Calculated properties

initially clean W(110) with 3.5 H atoms added per nm², recoil ejection of WH from the surface, kick along the outward normal to the group WH as a whole with ligands that it shared with its neighbours, which has 10 W-W and 2 H-W bonds to the surface and whose W lies 1.06 Å below the highest atom, 0.85 nm² cell at 0 K, one trajectory after a recoil of 10.88 eV, the departing fragment being the kicked atoms with any ligands that hung on them, less any that have broken away by r2SCAN molecular dynamics -> sum of the atomic-sphere magnetic moments of the departing fragment at 16.19 fs 0.00 Bohr magnetons, sum of the atomic-sphere magnetic moments of the departing fragment at 31.59 fs 1.37 Bohr magnetons, sum of the atomic-sphere magnetic moments of the departing fragment at 51.39 fs 2.24 Bohr magnetons, sum of the atomic-sphere magnetic moments of the departing fragment at 71.19 fs 3.33 Bohr magnetons, sum of the atomic-sphere magnetic moments of the departing fragment at 97.04 fs 3.88 Bohr magnetons, sum of the atomic-sphere magnetic moments of the departing fragment at 131.55 fs 4.18 Bohr magnetons
initially bare Mo(110), then modified (added N: 1.2 per nm²), recoil ejection of MoN from the surface, kick along the outward normal to the group MoN as a whole with ligands that it shared with its neighbours, which has 10 Mo-Mo and 3 N-Mo bonds to the surface and whose Mo lies 1.10 Å below the highest atom, 0.84 nm² cell at 0 K, one trajectory after a recoil of 9.319 eV, the departing fragment being the kicked atoms with any ligands that hung on them, less any that have broken away by r2SCAN molecular dynamics -> sum of the atomic-sphere magnetic moments of the departing fragment at 147.86 fs 4.22 Bohr magnetons, sum of the atomic-sphere magnetic moments of the departing fragment at 201.01 fs 4.46 Bohr magnetons, sum of the atomic-sphere magnetic moments of the departing fragment at 228.41 fs 4.55 Bohr magnetons